r²SCAN with spin–orbit coupling run on C16H15ClN4O2 (P-1) finished: spin-splitting energy ΔE (VB) = 0.00 meV, k-linear spin-splitting coefficient of the valence band = 0.00 eV Å, CB spin splitting = 0.00 meV, spin-splitting coefficient αCB = 0.00 eV Å
r²SCAN with spin–orbit coupling run on TlUVO6 (C2) finished: spin-splitting energy ΔE (VB) = 260 meV, CB spin splitting = 8 meV, spin-splitting coefficient αCB = 0.05 eV Å